When monoclinic Cl7 Pa1 Rb2 (C2/c) is calculated with r²SCAN+rVV10, the electron occupation of the 4p subshell per rubidium atom is 6.0, the occupied Rb 4p band center relative to the valence band maximum is -8.79 eV, the electron occupation of the 6d subshell per protactinium atom is 2.5, the electron occupation of the 5f subshell per protactinium atom is 1.5, the occupied Pa 5f band center relative to the valence band maximum is -1.49 eV and the electron occupation of the 3p subshell per chlorine atom is 5.4. When orthorhombic Ge1 Na1 O3 Rb1 (Pna21) is calculated with r²SCAN, the electron occupation of the 4p subshell per rubidium atom is 6.0, the occupied Rb 4p band center relative to the valence band maximum is -9.12 eV, the electron occupation of the 4s subshell per germanium atom is 0.6, the occupied Ge 4s band center relative to the valence band maximum is -6.57 eV, the electron occupation of the 4p subshell per germanium atom is 1.0 and the occupied Ge 4p band center relative to the valence band maximum is -3.45 eV. When tetragonal Au1 Pt3 Sn4 Y2 (P-4m2) is calculated with r²SCAN, the electron occupation of the 5s subshell per tin atom is 1.4, the occupied Sn 5s band center relative to the Fermi level is -8.25 eV, the electron occupation of the 5p subshell per tin atom is 2.9 and the occupied Sn 5p band center relative to the Fermi level is -3.72 eV. When Sr2Pt12Ge7 (P-6) is calculated with r²SCAN, the electron occupation of the 5d subshell per platinum atom is 9.1, the occupied Pt 5d band center relative to the Fermi level is -3.71 eV, the electron occupation of the 4s subshell per germanium atom is 1.5, the occupied Ge 4s band center relative to the Fermi level is -9.63 eV, the electron occupation of the 4p subshell per germanium atom is 2.9 and the occupied Ge 4p band center relative to the Fermi level is -4.61 eV. We ran r²SCAN on tetragonal Ca1 Ge2 Ni1 Zn1 (I-4m2) and found that its electron occupation of the 4p subshell per germanium atom is 3.6 and its occupied Ge 4p band center relative to the Fermi level is -3.17 eV. When Fe(CO3)(O2) (P1) is calculated with r²SCAN+U+rVV10, the electron occupation of the 3d subshell per iron atom is 5.7, the occupied Fe 3d band center relative to the valence band maximum is -5.75 eV, the electron occupation of the 2p subshell per carbon atom is 1.4, the occupied C 2p band center relative to the valence band maximum is -6.41 eV, the electron occupation of the 2p subshell per oxygen atom is 4.5 and the occupied O 2p band center relative to the valence band maximum is -4.01 eV. We ran r²SCAN+U on rhombohedral Ni1 O3 Sn1 (R3c) and found that its electron occupation of the 2p subshell per oxygen atom is 5.1 and its occupied O 2p band center relative to the valence band maximum is -2.91 eV. When orthorhombic Co2 P12 Re5 (Pnnm) is calculated with r²SCAN, the electron occupation of the 5d subshell per rhenium atom is 6.1, the occupied Re 5d band center relative to the Fermi level is -3.33 eV, the electron occupation of the 3d subshell per cobalt atom is 8.0, the occupied Co 3d band center relative to the Fermi level is -2.34 eV, the electron occupation of the 3p subshell per phosphorus atom is 3.4 and the occupied P 3p band center relative to the Fermi level is -4.49 eV. When cubic Al1 Ga1 Ni1 Ru1 (F-43m) is calculated with r²SCAN, the electron occupation of the 3d subshell per nickel atom is 8.9, the occupied Ni 3d band center relative to the Fermi level is -2.54 eV, the electron occupation of the 4d subshell per ruthenium atom is 7.7, the occupied Ru 4d band center relative to the Fermi level is -2.84 eV, the electron occupation of the 4s subshell per gallium atom is 1.0 and the occupied Ga 4s band center relative to the Fermi level is -8.31 eV. When CaCrCuAs2 (I-4m2) is calculated with r²SCAN, the electron occupation of the 3d subshell per chromium atom is 5.1, the occupied Cr 3d band center relative to the Fermi level is -2.10 eV, the electron occupation of the 3d subshell per copper atom is 9.7, the occupied Cu 3d band center relative to the Fermi level is -3.20 eV, the electron occupation of the 4s subshell per arsenic atom is 1.7 and the occupied As 4s band center relative to the Fermi level is -11.38 eV. We ran r²SCAN+rVV10 on monoclinic C14H19ClO (P21/m) and found that its electron occupation of the 2p subshell per carbon atom is 2.9, its occupied C 2p band center relative to the valence band maximum is -4.13 eV, its electron occupation of the 1s subshell per hydrogen atom is 0.7, its occupied H 1s band center relative to the valence band maximum is -4.87 eV, its electron occupation of the 2p subshell per oxygen atom is 4.6 and its occupied O 2p band center relative to the valence band maximum is -2.80 eV. We ran r²SCAN+U on monoclinic Br8 Np1 Rb1 Sn2 (P2/m) and found that its electron occupation of the 4p subshell per rubidium atom is 6.0, its occupied Rb 4p band center relative to the valence band maximum is -10.21 eV, its electron occupation of the 6d subshell per neptunium atom is 1.7, its electron occupation of the 5f subshell per neptunium atom is 4.2, its occupied Np 5f band center relative to the valence band maximum is -0.50 eV and its electron occupation of the 5s subshell per tin atom is 2.0. When Rb4TlF5 (I4) is calculated with r²SCAN, the electron occupation of the 4p subshell per rubidium atom is 6.0, the occupied Rb 4p band center relative to the valence band maximum is -8.80 eV, the electron occupation of the 6s subshell per thallium atom is 1.8, the occupied Tl 6s band center relative to the valence band maximum is -2.67 eV, the electron occupation of the 6p subshell per thallium atom is 0.5 and the occupied Tl 6p band center relative to the valence band maximum is -2.47 eV. We ran r²SCAN on AuCrSnS3 (Cmcm) and found that its electron occupation of the 5p subshell per tin atom is 1.9, its electron occupation of the 3p subshell per sulfur atom is 4.7 and its occupied S 3p band center relative to the valence band maximum is -3.54 eV. When triclinic C13H4F5N (P-1) is calculated with r²SCAN+rVV10, the electron occupation of the 2p subshell per carbon atom is 2.5, the occupied C 2p band center relative to the valence band maximum is -5.67 eV, the electron occupation of the 1s subshell per hydrogen atom is 0.7, the occupied H 1s band center relative to the valence band maximum is -6.28 eV, the electron occupation of the 2p subshell per nitrogen atom is 3.6 and the occupied N 2p band center relative to the valence band maximum is -3.81 eV. We ran r²SCAN on BaCu2Au3 (P6/mmm) and found that its electron occupation of the 5p subshell per barium atom is 6.0, its occupied Ba 5p band center relative to the Fermi level is -13.89 eV, its electron occupation of the 3d subshell per copper atom is 9.8, its occupied Cu 3d band center relative to the Fermi level is -2.65 eV, its electron occupation of the 5d subshell per gold atom is 9.8 and its occupied Au 5d band center relative to the Fermi level is -4.76 eV. When tetragonal Pd1 Si1 Zr4 (P4/mcc) is calculated with r²SCAN, the electron occupation of the 4d subshell per zirconium atom is 3.0, the occupied Zr 4d band center relative to the Fermi level is -1.55 eV, the electron occupation of the 4d subshell per palladium atom is 9.2, the occupied Pd 4d band center relative to the Fermi level is -3.94 eV, the electron occupation of the 3p subshell per silicon atom is 3.0 and the occupied Si 3p band center relative to the Fermi level is -3.00 eV. When tetragonal Cr1 Pt14 V1 (P4/mmm) is calculated with r²SCAN, the electron occupation of the 3d subshell per vanadium atom is 3.7, the occupied V 3d band center relative to the Fermi level is -2.45 eV, the electron occupation of the 3d subshell per chromium atom is 4.9, the occupied Cr 3d band center relative to the Fermi level is -2.27 eV, the electron occupation of the 5d subshell per platinum atom is 8.9 and the occupied Pt 5d band center relative to the Fermi level is -3.55 eV. When monoclinic Sb1 Sn1 Te2 Y4 (P2/m) is calculated with r²SCAN+rVV10, the electron occupation of the 5p subshell per tellurium atom is 4.6 and the occupied Te 5p band center relative to the Fermi level is -4.22 eV. We ran r²SCAN on hexagonal Ag3 Ge1 Mg2 (P63/mmc) and found that its electron occupation of the 4d subshell per silver atom is 9.8, its occupied Ag 4d band center relative to the Fermi level is -5.48 eV, its electron occupation of the 4s subshell per germanium atom is 1.7, its occupied Ge 4s band center relative to the Fermi level is -8.84 eV, its electron occupation of the 4p subshell per germanium atom is 3.8 and its occupied Ge 4p band center relative to the Fermi level is -3.35 eV. When triclinic C18H20CuN6O8 (P-1) is calculated with r²SCAN+rVV10, the electron occupation of the 2p subshell per nitrogen atom is 3.3, the occupied N 2p band center relative to the valence band maximum is -5.55 eV, the electron occupation of the 1s subshell per hydrogen atom is 0.6 and the occupied H 1s band center relative to the valence band maximum is -7.01 eV. We ran r²SCAN on rhombohedral Cu2 La1 Pt1 (R3m) and found that its electron occupation of the 5d subshell per lanthanum atom is 2.2, its occupied La 5d band center relative to the Fermi level is -2.65 eV, its electron occupation of the 4f subshell per lanthanum atom is 0.2, its occupied La 4f band center relative to the Fermi level is -2.36 eV, its electron occupation of the 5d subshell per platinum atom is 9.1 and its occupied Pt 5d band center relative to the Fermi level is -3.41 eV. When triclinic C22H34MnN6O12 (P-1) is calculated with r²SCAN+rVV10, the electron occupation of the 2p subshell per carbon atom is 2.5, the occupied C 2p band center relative to the valence band maximum is -6.82 eV, the electron occupation of the 2p subshell per oxygen atom is 4.9 and the occupied O 2p band center relative to the valence band maximum is -5.53 eV. We ran r²SCAN on Y2NiRhAl4 (Amm2) and found that its electron occupation of the 3p subshell per aluminum atom is 2.2 and its occupied Al 3p band center relative to the Fermi level is -2.84 eV. We ran r²SCAN on orthorhombic Ge3 La2 Zn1 (Fmmm) and found that its electron occupation of the 5d subshell per lanthanum atom is 2.3, its occupied La 5d band center relative to the Fermi level is -2.25 eV, its electron occupation of the 4f subshell per lanthanum atom is 0.1, its occupied La 4f band center relative to the Fermi level is -1.80 eV, its electron occupation of the 3d subshell per zinc atom is 9.9 and its occupied Zn 3d band center relative to the Fermi level is -8.00 eV. When orthorhombic B1 Pd1 Pt2 (Cmcm) is calculated with r²SCAN, the electron occupation of the 4d subshell per palladium atom is 9.3, the occupied Pd 4d band center relative to the Fermi level is -2.77 eV, the electron occupation of the 5d subshell per platinum atom is 8.9, the occupied Pt 5d band center relative to the Fermi level is -3.79 eV, the electron occupation of the 2p subshell per boron atom is 2.4 and the occupied B 2p band center relative to the Fermi level is -5.64 eV. When rhombohedral Ni3 O6 Te1 (R-3) is calculated with r²SCAN+U, the electron occupation of the 2p subshell per oxygen atom is 5.1 and the occupied O 2p band center relative to the valence band maximum is -3.04 eV. When rhombohedral Ag1 Br6 Ir1 K2 (R-3) is calculated with r²SCAN+rVV10, the electron occupation of the 3p subshell per potassium atom is 6.0, the occupied K 3p band center relative to the valence band maximum is -12.93 eV, the electron occupation of the 4d subshell per silver atom is 9.9, the occupied Ag 4d band center relative to the valence band maximum is -3.04 eV, the electron occupation of the 5d subshell per iridium atom is 7.6 and the occupied Ir 5d band center relative to the valence band maximum is -2.00 eV. We ran r²SCAN on Sc5CoZn4 (P4/mmm) and found that its electron occupation of the 3d subshell per scandium atom is 2.1, its occupied Sc 3d band center relative to the Fermi level is -1.61 eV, its electron occupation of the 3d subshell per cobalt atom is 7.8, its occupied Co 3d band center relative to the Fermi level is -2.00 eV, its electron occupation of the 3d subshell per zinc atom is 9.9 and its occupied Zn 3d band center relative to the Fermi level is -7.24 eV. When cubic Ba4 Cu3 O9 Sn1 (Pm-3n) is calculated with r²SCAN+U, the electron occupation of the 5p subshell per barium atom is 5.9, the occupied Ba 5p band center relative to the valence band maximum is -10.92 eV, the electron occupation of the 3d subshell per copper atom is 9.3, the occupied Cu 3d band center relative to the valence band maximum is -3.93 eV, the electron occupation of the 5s subshell per tin atom is 0.6 and the occupied Sn 5s band center relative to the valence band maximum is -7.21 eV. We ran r²SCAN on orthorhombic As2 La1 Rh1 (Cmcm) and found that its electron occupation of the 5d subshell per lanthanum atom is 2.1, its electron occupation of the 4f subshell per lanthanum atom is 0.2, its occupied La 4f band center relative to the Fermi level is -1.72 eV, its electron occupation of the 4d subshell per rhodium atom is 8.3, its occupied Rh 4d band center relative to the Fermi level is -2.98 eV and its electron occupation of the 4s subshell per arsenic atom is 1.6. We ran r²SCAN on rhombohedral Cr1 Fe6 Mn1 (R-3m) and found that its electron occupation of the 3d subshell per chromium atom is 5.0, its occupied Cr 3d band center relative to the Fermi level is -3.09 eV, its electron occupation of the 3d subshell per manganese atom is 5.8, its occupied Mn 3d band center relative to the Fermi level is -1.97 eV, its electron occupation of the 3d subshell per iron atom is 6.7 and its occupied Fe 3d band center relative to the Fermi level is -2.61 eV.